Calculated properties

[HSE06 with spin–orbit coupling] rhombohedral ordered CdSe0.25S0.75 [R3m]: undoped conductivity over relaxation time (900 K) = 0.00019 ×10¹⁸ per Ω m s
[r2SCAN] clinoenstatite-type MgGeO3, 2p core orbital of magnesium, reference: magnesium, in space group 194: binding energy from the valence band top = 48.13 eV, binding energy shift = -1.37 eV, initial state part of the shift = -3.81 eV, screening part of the shift = 2.44 eV
[HSE06 with spin–orbit coupling] trigonal ordered Hg0.5Cd0.5Te [P3m1]: undoped conductivity over relaxation time (a, 300 K) = 0.0012 ×10¹⁸ per Ω m s, undoped conductivity over relaxation time (a, 600 K) = 0.094 ×10¹⁸ per Ω m s, undoped conductivity over relaxation time (a, 900 K) = 0.47 ×10¹⁸ per Ω m s, undoped conductivity over relaxation time (c, 300 K) = 0.0011 ×10¹⁸ per Ω m s, undoped conductivity over relaxation time (c, 600 K) = 0.083 ×10¹⁸ per Ω m s, undoped conductivity over relaxation time (c, 900 K) = 0.41 ×10¹⁸ per Ω m s
[r2SCAN+rVV10] SbSBr [Pnma], at 300 K: lattice thermal conductivity (a) = 0.53 W/(m K), lattice thermal conductivity (b) = 2.8 W/(m K), lattice thermal conductivity (c) = 0.65 W/(m K)